| compound | case | functional | remark | result |
|---|---|---|---|---|
| reaction Mo((CH3)3CN)2(N(CH3)2)2* → Mo(CH3C(CH2)(CH3)N)((CH3)3CN)(N(CH3)2)2* + H* on Mo(110) | - | r2SCAN+rVV10//rev-vdW-DF2 | this method puts whole depositions too far uphill | reaction energy (each species adsorbed separately) -0.50 eV |
| loss of one H atom from adsorbed CH₃C(O)₂CHC(CH₃)O to the Ru(101̄5) surface, leaving CH₃C(O)₂CHC(CH₂)O* and H* | - | optB88-vdW//rev-vdW-DF2 | not checked against measurements | reaction energy (each species adsorbed separately) -0.63 eV |
| the reaction CH3CH(CH3)CH3* → CH3CH(CH2)CH3* + H* on Al-terminated γ-TiAl(110) | - | RPBE//rev-vdW-DF2 | not checked against measurements | reaction energy (each species adsorbed separately) 0.43 eV |
| a-SiO₂ with an OH site density of 4.1 sites/nm² | reaction O-H* + HfCp(NMe2)3 → O-Hf(C5H5)(NMe2)2* + HNMe2 (HfCp(NMe2)3 = (cyclopentadienyl)tris(dimethylamido)hafnium) at a full inhibitor layer of pivalic acid (bound by tBuCOOH + OH* → C5H9O2* + H2O; 2.8 per nm²), less one molecule per cell,, lateral cell area: 1.45 nm² | optB88-vdW//r2SCAN+rVV10 | not checked against measurements; one patch of a glass that a learned potential made; the slab has a lower form | reaction energy (from the separated reactants to the adsorbed products) -0.77 eV |
| the reaction Mo(NH3)I* → Mo(NH3)* + I* on Mo/N-terminated β-Mo2N(001) | - | optB88-vdW//rev-vdW-DF2 | this method puts whole depositions too far uphill | reaction energy (each species adsorbed separately) -0.19 eV |
| *CH₂CHCHCHCCH → *CHCHCHCHCCH + *H on theta-CuAl₂(001) (Al-terminated) | - | r2SCAN+rVV10//rev-vdW-DF2 | not checked against measurements | reaction energy (each species adsorbed separately) 0.09 eV |
| bare Cu(111) surface | reaction [C4H9S]* + Zr(NMe2)4 → NMe2* + [C4H9S]Zr(NMe2)3 (Zr(NMe2)4 = tetrakis(dimethylamido)zirconium) at a full inhibitor layer of butanethiol (bound by BuSH → C4H9S* + ½ H2; 6.1 per nm²), less one molecule per cell,, lateral cell area: 1.48 nm² | r2SCAN+rVV10 | not checked against measurements; a surface atom is drawn up, over an unknown barrier; the separated products may be too high | reaction energy (from the separated reactants to the separated products) 2.29 eV |
| hydroxylated anatase TiO₂(001) surface with a terminal OH density of 4.7 nm⁻² | reaction O-H* + (O)2Ti(OiPr)2* → (O)3Ti(OiPr)* + iPrOH (later ligand exchange; following O-H* + Ti(OiPr)4 → O-Ti(OiPr)3* + iPrOH and then O-H* + O-Ti(OiPr)3* → (O)2Ti(OiPr)2* + iPrOH; the grafted Ti is bonded to two O of the surface), 1.28 nm² slab cell | HSE06-D3(BJ)//r2SCAN+rVV10 | not checked against measurements | reaction energy (to the separated products, at the best site found) 1.09 eV |
| reaction AlH2(iPr-amd)* → AlH2* + iPr-amd* on Al/Ni-terminated NiAl(110) | iPr-amd: N,N'-diisopropylacetamidinate | RPBE//rev-vdW-DF2 | this method puts whole depositions too far uphill | reaction energy (each species adsorbed separately) 1.48 eV |
| amorphous Al2O3 with 7.2 OH per nm² | reaction [C5H7O2]* + Ru(tmm)(CO)3 → [C5H7O2]Ru(tmm)(CO)2* + CO (Ru(tmm)(CO)3 = tricarbonyl(trimethylenemethane)ruthenium) at a full inhibitor layer of acetylacetone (enol) (bound by Hacac + OH* → C5H7O2* + H2O; 3.6 per nm²), 1.11 nm² cell | optB88-vdW//r2SCAN+rVV10 | not checked against measurements; one patch of a glass that a learned potential made; the slab has a lower form | reaction energy (from the separated reactants to the adsorbed products) 0.79 eV; reaction energy (from the separated reactants to the separated products) 0.83 eV |
| elementary step CH₃CH₂OH* + O* → CH₃CH₂O* + OH* on W(110) | - | optB88-vdW//rev-vdW-DF2 | not checked against measurements | reaction energy (each species adsorbed separately) -0.23 eV |
| Si₃N₄ (amorphous) | reaction Si-N + H2 → Si-H + H-N of one molecule with one Si-N bond, local geometry of one site picked for low-energy transition and final states: 1.66 Å bond from the attacked Si (4 N ligands) to the leaving N (bound to 2 Si, 113° apart) | r2SCAN on r2SCAN+rVV10 geometries | the same calculation in r2SCAN+rVV10 missed its lab check on reaction energies; a learned potential made the glass; the attacked bond doesn't fully break | reaction energy (from the free gas and the empty glass, negative if favourable) -0.26 eV |
| (111) surface of silicon with one H atop every top-layer Si atom | etch step H(g) → H (on the site's own Si), with the surface's Si-Si (the named bond) parted, which frees SiH2(OH)2 (the first reaction of H• near the Si-Si back bond of (*Si)SiH(OH)2), lateral cell area of 1.15 nm² | HSE06-D3(BJ)//r2SCAN+rVV10 with a CCSD(T) cluster correction | not checked against measurements; its electronic state is in doubt | reaction energy (from the separated reactants to the product) -1.26 eV |
| surface decomposition of SiH₂F₂* to SiHF₂* + H* on the Si termination of CoSi₂(111) | - | optB88-vdW//rev-vdW-DF2 | not checked against measurements | reaction energy (each species adsorbed separately) -0.83 eV |
| surface decomposition of CH₃NCH₂* to CH₃NCH* + H* on the Al termination of Al₃Ta(110) | - | r2SCAN+rVV10//rev-vdW-DF2 | not checked against measurements | reaction energy (each species adsorbed separately) 0.64 eV |
| the reaction SiI3N(CH3)2* → SiI2N(CH3)2* + I* on Si-terminated TaSi2(10-12) | - | rev-vdW-DF2 | not checked against measurements; the surface itself rearranges | reaction energy (each species adsorbed separately) -1.81 eV |